{"compound": "NbTi2N3", "space_group": "C2/m", "method": "DFT-PBEsol", "cell volume per atom [Å^3/atom]": 10}
{"compound": "ordered Sn0.5Si0.5O2", "space_group": "Cmmm", "system": "biaxially strained by -1% in the (001) plane", "method": "DFT-PBEsol", "m_e* [mₑ]": 0.28}
{"compound": "CaNi3Pt4O12", "space_group": "Im-3", "method": "DFT-r2SCAN", "net magnetic moment μ [Bohr magnetons per atom]": 0.3}
{"compound": "NbTaGa2N4", "space_group": "P3m1", "system": "P3m1 ordering, 20% unlike pairs", "method": "DFT-PBE", "calculated band gap [eV]": 0.0}
{"compound": "HfTiSi2", "space_group": "Pmc21", "system": "+3% biaxial strain in the (001) plane", "method": "DFT (LDA)", "cell volume per atom [Å^3/atom]": 16}
{"compound": "Bi2AuAgBa2", "space_group": "P-6m2", "system": "under uniaxial strain of -1% in the [0001] direction", "method": "PET-OMat-S (machine-learned potential)", "remark": "without LO-TO splitting", "maximum zone-center phonon frequency (no LO-TO splitting) [cm^-1]": 116}
{"compound": "GaInCu2O4", "space_group": "C2/m", "system": "under uniaxial strain of -2% in the [001] direction", "method": "DFT-r2SCAN", "strain-induced change in total energy [meV per atom]": 2.848, "uniaxial stress σ (positive in tension) [GPa]": -3.708}
{"compound": "Al4Te2SeS", "system": "isolated sheet", "method": "DFT (LDA)", "remark": "doubtful", "CBM depth below vacuum [eV]": 4.1}